DFT results

| Compound | Symmetry | Theory | Result |
|---|---|---|---|
| FeRh4Ir4 | I4/mmm | DFT (r2SCAN) | bare Drude plasma energy 5.16 eV; lowest principal unscreened plasma frequency 4.81 eV; plasmonic quality factor −ε<sub>1</sub>/ε<sub>2</sub> at 633 nm 0.77; solar absorptance of an opaque sample 21 %; fraction of daylight transmitted by a 10-nm-thick film 9 %; width of the energy range where the principal components of Re ε differ in sign 0.00 eV |
| Y3As2Se | Immm | DFT (r2SCAN) | bare Drude plasma energy 4.26 eV; lowest principal unscreened plasma frequency 4.19 eV; lowest volume plasmon energy E<sub>p</sub> 1.38 eV; width of the transparent region above the plasmon frequency 0.42 eV; solar absorptance of an opaque sample 59 %; fraction of daylight transmitted by a 10-nm-thick film 59 % |
| Y<sub>2</sub>RuAl<sub>4</sub>Ge<sub>2</sub> | I4/mmm | DFT (r2SCAN) | bare Drude plasma energy 3.39 eV; lowest principal unscreened plasma frequency 2.77 eV; lowest volume plasmon energy E<sub>p</sub> 15.91 eV; solar absorptance of an opaque sample 50 %; fraction of daylight transmitted by a 10-nm-thick film 33 %; width of the energy range where the principal components of Re ε differ in sign 0.00 eV |
| HfCuAl | Imm2 | DFT (r2SCAN) | bare Drude plasma energy 4.12 eV; lowest principal unscreened plasma frequency 3.31 eV; lowest volume plasmon energy E<sub>p</sub> 15.69 eV; plasmonic quality factor −ε<sub>1</sub>/ε<sub>2</sub> at 633 nm 0.01; solar absorptance of an opaque sample 47 %; fraction of daylight transmitted by a 10-nm-thick film 33 % |
| FeNi<sub>2</sub>Al<sub>3</sub> | P4/mmm | DFT (r2SCAN) | bare Drude plasma energy 4.56 eV; lowest principal unscreened plasma frequency 3.11 eV; lowest volume plasmon energy E<sub>p</sub> 19.44 eV; plasmonic quality factor −ε<sub>1</sub>/ε<sub>2</sub> at 633 nm 0.20; solar absorptance of an opaque sample 43 %; fraction of daylight transmitted by a 10-nm-thick film 33 % |
| CaLa2Rh9 | R-3m | DFT (r2SCAN) | bare Drude plasma energy 3.56 eV; lowest principal unscreened plasma frequency 2.76 eV; lowest volume plasmon energy E<sub>p</sub> 10.24 eV; plasmonic quality factor −ε<sub>1</sub>/ε<sub>2</sub> at 633 nm 0.30; solar absorptance of an opaque sample 35 %; fraction of daylight transmitted by a 10-nm-thick film 18 % |
| V<sub>2</sub>RhC | P6<sub>3</sub>/mmc | DFT (r2SCAN) | bare Drude plasma energy 4.52 eV; lowest principal unscreened plasma frequency 3.92 eV; lowest volume plasmon energy E<sub>p</sub> 11.85 eV; plasmonic quality factor −ε<sub>1</sub>/ε<sub>2</sub> at 633 nm 0.28; solar absorptance of an opaque sample 33 %; fraction of daylight transmitted by a 10-nm-thick film 14 % |
| IrPt<sub>3</sub> | R-3m | DFT (r2SCAN) | bare Drude plasma energy 7.49 eV; lowest principal unscreened plasma frequency 7.00 eV; plasmonic quality factor −ε<sub>1</sub>/ε<sub>2</sub> at 633 nm 1.0; solar absorptance of an opaque sample 18 %; fraction of daylight transmitted by a 10-nm-thick film 14 %; width of the energy range where the principal components of Re ε differ in sign 0.00 eV |
| Ag6ZnGa | P-1 | DFT (r2SCAN) | bare Drude plasma energy 6.97 eV; lowest principal unscreened plasma frequency 6.09 eV; lowest volume plasmon energy E<sub>p</sub> 7.40 eV; plasmonic quality factor −ε<sub>1</sub>/ε<sub>2</sub> at 633 nm 2.0; solar absorptance of an opaque sample 19 %; fraction of daylight transmitted by a 10-nm-thick film 37 % |
| Ba<sub>2</sub>Ag<sub>6</sub>Ga<sub>3</sub> | P-62m | DFT (r2SCAN) | bare Drude plasma energy 3.69 eV; lowest volume plasmon energy E<sub>p</sub> 7.99 eV; plasmonic quality factor −ε<sub>1</sub>/ε<sub>2</sub> at 633 nm 0.55; solar absorptance of an opaque sample 35 %; fraction of daylight transmitted by a 10-nm-thick film 29 %; width of the energy range where the principal components of Re ε differ in sign 0.00 eV |
| Ca2Zn6In | P-3m1 | DFT (r2SCAN) | bare Drude plasma energy 5.26 eV; lowest principal unscreened plasma frequency 5.21 eV; lowest volume plasmon energy E<sub>p</sub> 11.78 eV; plasmonic quality factor −ε<sub>1</sub>/ε<sub>2</sub> at 633 nm 1.2; solar absorptance of an opaque sample 24 %; fraction of daylight transmitted by a 10-nm-thick film 25 % |
| Ba2Au4SnBi3 | P-4m2 | r2SCAN+rVV10 | bare Drude plasma energy 3.44 eV; lowest principal unscreened plasma frequency 2.24 eV; lowest volume plasmon energy E<sub>p</sub> 10.82 eV; plasmonic quality factor −ε<sub>1</sub>/ε<sub>2</sub> at 633 nm 0.08; solar absorptance of an opaque sample 43 %; fraction of daylight transmitted by a 10-nm-thick film 27 % |
| WOs3 | P63/mmc | DFT (r2SCAN) | bare Drude plasma energy 6.22 eV; lowest principal unscreened plasma frequency 4.81 eV; solar absorptance of an opaque sample 38 %; fraction of daylight transmitted by a 10-nm-thick film 20 %; width of the energy range where the principal components of Re ε differ in sign 0.00 eV; avg. Im ε<sub>inter</sub> for λ from 800 to 2500 nm 39 |
| YMg<sub>4</sub>Cu<sub>2</sub> | Cmmm | DFT (r2SCAN) | bare Drude plasma energy 6.33 eV; lowest principal unscreened plasma frequency 5.83 eV; lowest volume plasmon energy E<sub>p</sub> 11.47 eV; plasmonic quality factor −ε<sub>1</sub>/ε<sub>2</sub> at 633 nm 0.88; solar absorptance of an opaque sample 25 %; fraction of daylight transmitted by a 10-nm-thick film 29 % |
| Sr<sub>2</sub>MgAl<sub>3</sub> | R-3m | DFT (r2SCAN) | bare Drude plasma energy 5.21 eV; lowest principal unscreened plasma frequency 4.30 eV; lowest volume plasmon energy E<sub>p</sub> 11.71 eV; plasmonic quality factor −ε<sub>1</sub>/ε<sub>2</sub> at 633 nm 0.50; solar absorptance of an opaque sample 35 %; fraction of daylight transmitted by a 10-nm-thick film 31 % |
| SrNiGe2 | Cmcm | DFT (r2SCAN) | bare Drude plasma energy 4.55 eV; lowest principal unscreened plasma frequency 3.32 eV; lowest volume plasmon energy E<sub>p</sub> 14.05 eV; plasmonic quality factor −ε<sub>1</sub>/ε<sub>2</sub> at 633 nm 0.15; solar absorptance of an opaque sample 46 %; fraction of daylight transmitted by a 10-nm-thick film 42 % |